First-principles data

C3H7Br2NO2Pb (space group #14) was studied in r2SCAN+rVV10, where its electron m* (∥ a) equals 0.15 mₑ, its electron m* (∥ b) equals 1.5 mₑ and its conduction-band effective mass normal to the (001) plane equals 2.7 mₑ.
bavsiite (BaVSi2O7) was studied in r2SCAN+U, where its electron effective mass in the ab plane equals 31 mₑ and its electron m* (∥ c) equals 21 mₑ.
Within r²SCAN, F12 O1 Tl2 Zr3 (space group #166) is found to have an electron effective mass in the ab plane of 24 mₑ.
Within r2SCAN+U, the lead bismuth nickel oxide PbBi2NiO6 (space group #146) is found to have an electron effective mass in the ab plane of 4.5 mₑ and an electron m* (∥ c) of 1.4 mₑ.
the sodium lutetium palladium oxide NaLuPdO3 (space group #12) was studied in r²SCAN, where its electron m* (∥ b) equals 0.19 mₑ and its electron m* (∥ a) equals 9.8 mₑ.
Within r²SCAN, Cl1 F6 Rb1 (space group #148) is found to have an electron effective mass in the ab plane of 8.2 mₑ and an electron m* (∥ c) of 5.9 mₑ.
Within r2SCAN+U+rVV10, the rubidium chromium iodide RbCrI3 (space group #15) is found to have an electron m* (∥ b) of 2.2 mₑ and a me* at 2° from a of 3.3 mₑ.
C12H15NO8S (space group #4) was studied in r2SCAN+rVV10, where its electron m* (∥ b) equals 22 mₑ.
Within r²SCAN, La1 O2 Pr1 Te1 (space group #107) is found to have an electron effective mass in the ab plane of 2.3 mₑ and an electron m* (∥ c) of 4.2 mₑ.
C10H10F4N3NbO (space group Cc) was studied in r2SCAN+rVV10, where its electron m* (∥ b) equals 2.6 mₑ and its electron effective mass at 7° from c* equals 36 mₑ.
Within r2SCAN+rVV10, the hafnium tin selenide HfSnSe3 (space group #11) is found to have an electron m* (∥ b) of 0.30 mₑ, an electron effective mass at 10° from c* of 1.9 mₑ and a me* at 10° from a of 3.2 mₑ.
the lithium barium bismuth selenide LiBaBiSe3 (space group #11) was studied in r2SCAN+rVV10, where its electron m* (∥ b) equals 0.15 mₑ, its electron m* (∥ a) equals 0.45 mₑ and its conduction-band effective mass normal to the (001) plane equals 25 mₑ.
Within r2SCAN+rVV10, the silver mercury bromide AgHg2Br5 (space group #8) is found to have an electron effective mass along a direction 12° from [001] of 0.33 mₑ, a CB effective mass me* at 12° from the a* direction of 0.40 mₑ and an electron m* (∥ b) of 0.45 mₑ.
Within r2SCAN+U, the sodium cobalt fluoride Na5CoF8 (space group #65) is found to have an electron m* (∥ a) of 29 mₑ and an electron m* (∥ b) of 40 mₑ.
Within r2SCAN+rVV10, C16H14CuO6 (space group #14) is found to have an electron m* (∥ b) of 22 mₑ.
NH4InCl4 (space group I41/a) was studied in r2SCAN+rVV10, where its electron effective mass in the ab plane equals 0.62 mₑ and its electron m* (∥ c) equals 0.65 mₑ.
the holmium vanadium oxide HoVO4 (space group #141) was studied in r²SCAN, where its electron effective mass in the ab plane equals 1.4 mₑ and its electron m* (∥ c) equals 1.0 mₑ.
Ca3 H1 Na1 Sb2 (space group #71) was studied in r2SCAN+rVV10, where its electron m* (∥ c) equals 0.52 mₑ, its electron m* (∥ b) equals 0.58 mₑ and its electron m* (∥ a) equals 1.0 mₑ.
the sodium scandium molybdenum oxide Na9ScMo6O24 (space group #148) was studied in r²SCAN, where its electron effective mass in the ab plane equals 19 mₑ and its electron m* (∥ c) equals 34 mₑ.
Within r²SCAN, the sodium yttrium scandium sulfide Na2YScS4 (space group #10) is found to have an electron m* (∥ b) of 0.62 mₑ, an electron m* (∥ a) of 0.71 mₑ and a conduction-band effective mass normal to the (001) plane of 1.2 mₑ.
Within r²SCAN, Cs2H2As2O7 (space group C2/c) is found to have a CB effective mass me* at 16° from the a* direction of 0.52 mₑ, an electron m* (∥ b) of 0.55 mₑ and an electron effective mass along a direction 16° from [001] of 0.59 mₑ.
the mercury cadmium sulfide HgCd4S5 (space group #160) was studied in r2SCAN+rVV10, where its electron effective mass in the ab plane equals 0.12 mₑ and its electron m* (∥ c) equals 0.15 mₑ.
Within r2SCAN+U, CsV3[BP2O8(OH)2]2·2H2O (space group #12) is found to have an electron m* (∥ b) of 38 mₑ.
Within r²SCAN, the silver tungsten oxide Ag2W2O7 (space group #12) is found to have a me* at 16° from a of 0.81 mₑ, an electron effective mass at 16° from c* of 3.5 mₑ and an electron m* (∥ b) of 10 mₑ.